DFT results

With GGA-PBE, we obtain for LaIn2Sn (P4/mmm) (ε_biax = +1% in the (110) plane) an energy relative to the unstrained cell of 1.566 meV/atom and a mean in-plane stress, positive in tension of 0.912 GPa. Calculations on rock salt BaS (Fm-3m) (uniaxially strained by -1% along [001]) with GGA-PBE yield an energy relative to the unstrained cell of 0.975 meV/atom and a uniaxial stress, positive in tension of -0.907 GPa. With PET-MAD-S 1.6 (machine-learned potential), we obtain for ScAlN2 (P4/mmm) (+1% biaxial strain in the (001) plane) an energy relative to the unstrained cell of 2.750 meV/atom and a mean in-plane stress, positive in tension of 4.305 GPa. Calculations on Ru3Ir5 (Amm2) (ε_biax = +2.4% in the (001) plane) with r²SCAN yield an energy relative to the unstrained cell of 33.23 meV/atom and a mean in-plane stress, positive in tension of 15.41 GPa. With PET-OMat-S (machine-learned potential), we obtain for NiCu3Al4 (P4/mmm) (-1.5% biaxial strain in the (110) plane) an energy relative to the unstrained cell of 4.285 meV/atom and a mean in-plane stress, positive in tension of -3.623 GPa. With rigid-ion Morse (force field), we obtain for polar orthorhombic ZrO2 (uniaxially strained by -1.5% along [010]) an energy relative to the unstrained cell of 3.289 meV/atom and a uniaxial stress, positive in tension of -6.079 GPa. Calculations on YScN2 (P3m1) (ε_biax = -1% in the (0001) plane) with PET-MAD-S 1.6 (machine-learned potential) yield an energy relative to the unstrained cell of 3.165 meV/atom and a mean in-plane stress, positive in tension of -3.970 GPa. Calculations on a 2D sheet of GaS (+1.2% in-plane biaxial strain) with GGA-PBE yield an energy relative to the unstrained cell of 2.116 meV/atom and a mean in-plane stress, positive in tension of 1.105 N/m. Calculations on ilmenite-type ZnGeO3 (R-3) (ε_biax = -0.5% in the (10-10) plane) with PET-OMAD-S (machine-learned potential) yield an energy relative to the unstrained cell of 0.452 meV/atom and a mean in-plane stress, positive in tension of -1.464 GPa. With MACE-MPA-0+D3(BJ) (machine-learned potential), we obtain for LaYAl2O6 (P4/mmm) ([110]–[001] shear strain: +1.5%) an energy relative to the unstrained cell of 1.026 meV/atom and a shear stress of 2.113 GPa. With SevenNet-0 (machine-learned potential), we obtain for MoAl12 (Im-3) (uniaxially strained by -3% along [111]) an energy relative to the unstrained cell of 2.600 meV/atom and a uniaxial stress, positive in tension of -1.607 GPa. With PET-OMAD-S (machine-learned potential), we obtain for KBiHf2O6 (Amm2) (ε_biax = +2.4% in the (001) plane) an energy relative to the unstrained cell of 14.06 meV/atom and a mean in-plane stress, positive in tension of 6.568 GPa.